{"formula": "chalcopyrite AgGaS2", "sg": "I-42d", "xc": "r²SCAN", "lattice parameter along the a axis [Å]": 5.749, "lattice constant c [Å]": 10.40, "D_calc [g/cm^3]": 4.670, "⟨dNN⟩ [Å]": 2.353, "smallest interatomic separation [Å]": 2.287, "measured": "a = 5.755 Å, density 4.702 g/cm³ (298 K)"}
{"formula": "ZnNi3O4", "sg": "R-3m", "xc": "GGA-PBEsol", "lattice parameter along the a axis [Å]": 5.887, "lattice constant c [Å]": 7.179}
{"formula": "MoGeSi", "sg": "I4mm", "xc": "GGA-PBE", "lattice parameter along the a axis [Å]": 3.277, "lattice constant c [Å]": 8.083, "D_calc [g/cm^3]": 7.522, "⟨dNN⟩ [Å]": 2.638, "smallest interatomic separation [Å]": 2.635}
{"formula": "tantalum chromium selenide (Ta3CrSe8)", "case": "As_Se (site 3 of 4) in a sheet, 1 in every 24 substituted", "xc": "LDA", "lattice parameter along the a axis [Å]": 3.398, "length of lattice vector b [Å]": 11.59, "thickness t measured between outermost atomic centres [Å]": 3.352, "mean dopant–neighbour distance over the 3 closest atoms [Å]": 2.577, "ΔA_atom/A_atom [%]": 0.099}
{"formula": "rhombohedral strontium copper arsenide (SrCu4As2)", "sg": "#166", "case": "K_Sr, 1 in every 4 substituted", "xc": "r²SCAN", "lattice parameter along the a axis [Å]": 4.154, "lattice constant c [Å]": 23.94, "mean dopant–neighbour distance over the 14 closest atoms [Å]": 3.386, "relative change in mean atomic volume [%]": 0.982}
{"formula": "TiWN", "sg": "P3m1", "xc": "GGA-PBE", "lattice parameter along the a axis [Å]": 3.006, "lattice constant c [Å]": 4.707, "D_calc [g/cm^3]": 11.08, "⟨dNN⟩ [Å]": 2.095, "smallest interatomic separation [Å]": 2.077}
{"formula": "BiI", "sg": "P-1", "case": "Br substituting for I (site 4 of 4), 1 in 16", "xc": "PBE+D3(BJ)", "lattice parameter along the a axis [Å]": 4.376, "length of lattice vector b [Å]": 7.468, "lattice constant c [Å]": 19.89, "mean dopant–neighbour distance over the 2 closest atoms [Å]": 2.957, "relative change in mean atomic volume [%]": -0.704}
{"formula": "GaAl2N2As", "sg": "I-4m2", "xc": "LDA", "lattice parameter along the a axis [Å]": 3.375, "lattice constant c [Å]": 14.57, "D_calc [g/cm^3]": 4.535, "⟨dNN⟩ [Å]": 2.018, "smallest interatomic separation [Å]": 1.943}
{"formula": "TaC", "sg": "I4/mmm", "case": "F substituting for C, under -2% of biaxial strain in the (001) plane, 1 in 16", "xc": "GGA-PBE", "lattice parameter along the a axis [Å]": 3.103, "lattice constant c [Å]": 4.551, "mean dopant–neighbour distance over the 6 closest atoms [Å]": 2.426, "relative change in mean atomic volume [%]": 1.044}
{"formula": "CuAu-I ordered In0.5Ga0.5As", "sg": "#115", "case": "Sn_In, 12.5% Sn doping", "xc": "GGA-PBEsol", "lattice parameter along the a axis [Å]": 4.165, "lattice constant c [Å]": 5.910, "mean dopant–neighbour distance over the 4 closest atoms [Å]": 2.635, "relative change in mean atomic volume [%]": 0.954}
{"formula": "Mo4AlS8", "sg": "I-4m2", "case": "Sb substituting for S (3-fold site), 1 in 16", "xc": "r²SCAN", "lattice parameter along the a axis [Å]": 6.945, "lattice constant c [Å]": 9.807, "mean dopant–neighbour distance over the 3 closest atoms [Å]": 2.645, "relative change in mean atomic volume [%]": 1.169}
{"formula": "trigonal gallium aluminum nitride (GaAl2N3)", "sg": "#156", "xc": "GGA-PBE", "lattice parameter along the a axis [Å]": 3.158, "lattice constant c [Å]": 15.29}